Crystal	System	Functional	qTS(La) of the reacting atom (Bader) [e]	qTS(F) of the reacting atom (Bader) [e]	qTS(Si) of the reacting atom (Bader) [e]	qTS(C) of the reacting atom (Bader) [e]
LaF₃(0001) facet	ligand transfer F* + Si(CH3)4 → CH3* + SiF(CH3)3, which hands CH3 to a top La atom (originally bonded to 9 F), 1.33 nm² cell	r2SCAN+rVV10	2.31	-0.90	2.98	-0.51